DFT results

[ωB97M-V//ωB97X-D3(BJ)] gaseous Bi(OtBu)3, name: tris(tert-butoxo)bismuth: oxygen 2p content of the orbital vacated by vertical electron removal = 61 %, carbon 2p content of the orbital vacated by vertical electron removal = 15 %, bismuth 6p content of the orbital vacated by vertical electron removal = 10 %, bismuth 6s content of the orbital vacated by vertical electron removal = 7 %, r_rms (ionized orbital, vertical ionization) = 2.4 angstrom
[rev-vdW-DF2] CH3CH2C(O)CHCHCCHCH* + O* → CH3CH2C(O)CCHCCHCH* + OH* step on the (110) surface of Mo: TS C···H distance (bond cleavage) = 1.52 angstrom, hydrogen-oxygen distance in the activated complex (bond being formed) = 1.24 angstrom, transition-state imaginary-mode wavenumber with immobile slab atoms, sign dropped = 1449 cm⁻¹, net Bader charge of the adsorbate at the transition state = -3.17 e, ΔE_ZPE‡ for the forward reaction = -0.12 eV
[HSE06 on r2SCAN geometries] InAs (F-43m) with Mg on 6.25% of the In sites (1.1×10²¹ cm⁻³), periodic array of neutral dopants, at the undoped r2SCAN+rVV10 lattice, no spin-orbit coupling (remark: not checked against measurements): zone-folding-corrected Fermi velocity ratio v_F(doped)/v_F(undoped band) = 0.96, retained spectral weight (unfolded band, Fermi surface) = 97 %, site-projected band weight on Mg (Fermi surface) = 0.6 %, contribution of the replaced host atom to the band at the Fermi surface before doping = 1.7 %
[RPBE//rev-vdW-DF2] SiH3N(CH3)2 surface species on a TaSi2(10-12) slab with silicon termination (remark: the same calculation in rev-vdW-DF2 missed its lab check; some starts fell apart, so it may be short-lived): ΔE_ads (negative for stable adsorption) = -0.51 eV, formation energy w.r.t. CH4(g) + NH3(g) + SiH4(g) + H2(g) = 1.62 eV
[DD-PBE0] O-site F dopant in low-density a-InGaZnO4 (4.75 g/cc), at an O site originally bonded to Ga at 1.80 Å, Zn at 1.91 Å, Zn at 2.10 Å (remark: a learned potential made the glass; not checked against measurements; one site in one model): reaction energy ΔE for V_O (charge 0) + ½F2 → filled site (charge +1) with E_F at the conduction band minimum (negative if favourable) = -3.39 eV, reaction energy ΔE for V_O (charge +2) + ½F2 → filled site (charge +1) with E_F at the conduction band minimum (negative if favourable) = -6.71 eV
[r2SCAN] amorphous SiO2 with one added Sn atom, charge +1, mean over cells (remark: this method missed its lab check; a learned potential made the glass): barrier to diffuse 10 Å from its lowest-energy site = 0.81 eV
[r2SCAN] amorphous InGaZnO_x (In/Ga/Zn molar ratio 5/1/3), Zn atom (neighbours O at 2.02, 2.03, 2.10, 2.16 and 2.42 Å; H at 1.74 Å; nearest metal Zn at 2.98 Å; 1.74 Å from the defect) at interstitial H (charge 0; as H on metal; nearest metals Zn at 1.7 Å, In at 2.7 Å, In at 2.9 Å, Zn at 2.9 Å and In at 3.5 Å) (remark: a learned potential made the glass; the structure isn't a minimum in HSE06; the isotropic part lacks core polarization; this form is never the stable one in HSE06): a_iso(⁶⁷Zn) = -10.4 MHz, ⁶⁷Zn hyperfine principal value (smallest in magnitude) = 9.1 MHz, principal ⁶⁷Zn hyperfine coupling constant of intermediate magnitude = -13.2 MHz, ⁶⁷Zn HFC tensor principal value of greatest magnitude = -27.2 MHz
[B2GP-PLYP-D3(BJ)//ωB97X-D3(BJ)] gaseous Cu(OH)2⁺, triplet, cation of: dihydroxocopper (remark: the singlet is spin-contaminated, so the true gap is probably about twice this): singlet–triplet splitting ΔE_ST (singlet minus triplet, no ZPE) = 0.06 eV